Crystal, Theory, Remark, Electron barrier from the first layer into the second [eV]
interface of PbZrO3 with SrZrO3 grown on LaInO3(001), a dielectric-dependent hybrid + spin-orbit coupling, this method failed a lab check: barrier for electrons, 1.08